Simulation summary

Cr5Si (#164) was studied in MACE-MPA-0 (machine-learned potential), where its volume equals 11.5 Å³ per atom. ordered Cd0.5Mg0.5S (#36) was studied in GGA-PBEsol, where its volume equals 22.1 Å³ per atom. B4NP2As (Pmm2) was studied in DFT-LDA, where its electron effective mass equals 0.30 electron masses. ScGa3N4 (P-43m) (on the lattice of ScAl3N4) was studied in mTASK, where its calculated smallest direct gap equals 3.959 eV. Within PET-OMat-S (machine-learned potential), Ag2AuSn (P3m1) (remark: without LO-TO splitting) is found to have a highest zone-center phonon of 148 cm⁻¹. Fe2Mo (P63/mmc) (-0.75% biaxial strain in the (11-20) plane) was studied in MACE-MPA-0 (machine-learned potential), where its energy relative to the unstrained cell equals 1.804 meV/atom and its mean in-plane stress, positive in tension equals -3.220 GPa. Cu4Ag2Al9 (#12) (-0.75% uniaxial strain parallel to [010]) was studied in GGA-PBEsol, where its volume equals 14.7 Å³ per atom. Within WC, Re3Si (#223) is found to have a density of states within about 0.2 eV of the Fermi level of 0.939 states/eV per atom.